Computed values

With ωB97M-V without VV10//ωB97X-D3(BJ), we obtain for gaseous Hf(OMe)4(py) (name: tetramethoxo(pyridine)hafnium) (remark: not checked against measurements) an α_iso (static, electronic) of 25.9 Å^3.

With ωB97M-V without VV10//ωB97X-D3(BJ), we obtain for gaseous AsMe2(NiPr2) (name: (diisopropylamino)dimethylarsine) (remark: not checked against measurements) an α_iso (static, electronic) of 20.8 Å^3.

Calculations on gaseous TeCl(NHtBu) (name: (tert-butylamido)chlorotellurium) with ωB97M-V without VV10//ωB97X-D3(BJ) (remark: not checked against measurements) yield an α_iso (static, electronic) of 16.9 Å^3.

With ωB97M-V without VV10//ωB97X-D3(BJ), we obtain for gaseous SePh2 (name: diphenylselenium) (remark: not checked against measurements) an α_iso (static, electronic) of 25.3 Å^3.

Calculations on gaseous GeF(hmds) (name: (bis(trimethylsilyl)amido)fluorogermanium) with ωB97M-V without VV10//ωB97X-D3(BJ) (remark: not checked against measurements) yield an α_iso (static, electronic) of 23.5 Å^3.

With ωB97M-V without VV10//ωB97X-D3(BJ), we obtain for gaseous LaCl2(OEt) (name: dichloro(ethoxo)lanthanum) (remark: not checked against measurements) an α_iso (static, electronic) of 15.2 Å^3.

With ωB97M-V without VV10//ωB97X-D3(BJ), we obtain for gaseous ScPhCl2 (name: dichloro(phenyl)scandium) (remark: not checked against measurements) an α_iso (static, electronic) of 19.8 Å^3.

Calculations on gaseous Ti(OMe)3(OSiMe3) (name: trimethoxo(trimethylsiloxo)titanium) with ωB97M-V without VV10//ωB97X-D3(BJ) (remark: not checked against measurements) yield an α_iso (static, electronic) of 23.2 Å^3.

With ωB97M-V without VV10//ωB97X-D3(BJ), we obtain for gaseous AlMe2(NC4H8) (name: dimethyl(pyrrolidino)aluminium) (remark: not checked against measurements) an α_iso (static, electronic) of 15.9 Å^3.